Calculated properties

G0W0 from r²SCAN + r²SCAN relaxation energies run on Al7BN8 [Cm], Ta on Al's site, an ordered alloy, on the 4b site with 4 N neighbours at a mean 1.90 Å (remark: spin-orbit coupling matters here, and is left out; less sure for a partly filled d or f shell; the host's gap may be too narrow; not converged with the cell's size; not checked against measurements) finished: (+2/+1) thermodynamic transition level above the valence band edge = 3.54 eV, (+1/0) thermodynamic transition level above the valence band edge = 3.83 eV, (0/-1) thermodynamic transition level above the valence band edge = 4.59 eV
HSE06 (partly with r²SCAN force constants) + T-matrix and Boltzmann transport run on zinc-blende AlP [F-43m], C on P's site, charge -1, no free-carrier scattering, 1e20 defects/cm³ (remark: the same calculation in r2SCAN missed its lab check on dopants that give free carriers; the defect's scattering is probably a little low) finished: lattice thermal conductivity at 300 K with defect scattering from force-constant changes only = 76.7 W/m·K
HSE06 ΔSCF on r²SCAN+rVV10 geometries run on low-cristobalite SiO2 (101) facet terminated by single silanols at 4.9/nm², C atom (in a molecule with no bond to the surface; bonded to 3 H and C; C-C 1.52 Å) of intact adsorbed Hf(NEtMe)4, 0.61 nm⁻² coverage (remark: not checked against measurements; at best metastable, as a reacted form is lower) finished: C 1s binding energy shift relative to C bonded to 3 H and one C in gas-phase Hf(NEtMe)4 = 0.31 eV
HSE06 run on N on O's site with added H near the interface of amorphous SiO2 on amorphous InGaZnO4 (model 2), 1.5 Å from interface 1 on the amorphous InGaZnO4 side (remark: one site in one model; not checked against measurements) finished: E_bind of H (isolated-atom reference, positive = stable against loss of the atom), same charge 0 with and without the atom = 4.67 eV, binding energy of H relative to a free H atom (positive if bound), Fermi level at the CBM of amorphous InGaZnO4 = 4.67 eV
r²SCAN+rVV10 run on P42/nmc tetragonal HfO2, Be on 3.12% of cation sites, compensating O vacancies on 1.56% of O sites, on a (001) polar-phase template at -2% epitaxial strain, in its own energetically favored orientation, one Hf31BeO63 quasirandom configuration (remark: not checked against measurements; the tetragonal cell is distorted, and is tetragonal only on average) finished: tr(ε∞)/3 = 4.68
r2SCAN run on ZrAl [Cmcm], Al on Zr's site paired with one Zr vacancy (remark: not checked against measurements; its lowest form is Al vacancy plus 2 × Al on Zr's site; uses lower magnetic states in which it wasn't relaxed) finished: activation volume of migration along the c axis = 7.1 Å^3, Vineyard prefactor of the jump rate, c-axis hop = 3.6 THz, absolute value of the imaginary vibrational frequency at the transition state for the jump along the c axis = 2.1 THz
r²SCAN on HSE06 geometries run on aluminium nitride (AlN), H interstitial paired with an Al vacancy defect, charge -1, spin 1/2, about Cs symmetry, nucleus: N with 3 Al at 1.80 to 1.82 Å, 3.36 Å from the atom with the most spin, mean of 2 alike (remark: in a test radical the isotropic part was over 25% off the all-electron value) finished: a_iso(¹⁴N) = 7.43 MHz, ¹⁴N anisotropic hyperfine constant b (A∥ = a + 2b) = 3.69 MHz
r²SCAN-D4//ωB97X-D3(BJ) run on gaseous Ta(NtBu)(NEt2)3, name: (tert-butylimido)tris(diethylamido)tantalum (TBTDET) (remark: not checked against measurements; the ion is at best metastable) finished: adiabatic electron affinity = -0.34 eV, negative-ion vertical detachment energy = 0.64 eV